PET-MAD-S 1.6 (machine-learned potential) predicts that Si₅C₄Ge (space group No. 160) has a formation energy per atom of -0.04 eV/atom.
PET-OMAD-S (machine-learned potential) gives Ge2Si3C5 (space group R3m) a formation energy per atom of 0.00 eV/atom.
GGA-PBEsol predicts that Ta₃Nb₃Ge₂ (space group No. 155) has a formation energy per atom of -0.27 eV/atom.
GGA-PBEsol gives BaNi₂PAs (space group No. 107) a formation energy per atom of -0.76 eV/atom.
PET-OMat-S (machine-learned potential) gives AlBNP (space group No. 187) (remark: doubtful: it includes the strain energy of another functional's geometry) a formation energy per atom of 1.22 eV/atom.
PW91 predicts that AgAuTe (space group No. 63) (remark: doubtful: it includes the strain energy of another functional's geometry) has a formation energy per atom of 0.04 eV/atom.
PET-OMAD-S (machine-learned potential) gives Ti2Nb2MoN5 (space group Cm) a formation energy per atom of -1.32 eV/atom.
SCAN gives HfCrN₂ (space group No. 164) (remark: doubtful: it includes the strain energy of another functional's geometry) a formation energy per atom of -1.24 eV/atom.
r²SCAN predicts that SnGe₃S₄ (space group No. 12) has a formation energy per atom of -0.20 eV/atom.
PET-OMat-S (machine-learned potential) predicts that 4H-silicon carbide (started as P63mc (form 1)) has a formation energy per atom of -0.26 eV/atom. In experiments on it, the formation enthalpy is -0.345 eV/atom (4H).
PET-OMat-S (machine-learned potential) gives Ti₂CN (space group No. 8) a formation energy per atom of -1.37 eV/atom.
r²SCAN gives NiIn₄ (space group No. 139) a formation energy per atom of 0.00 eV/atom.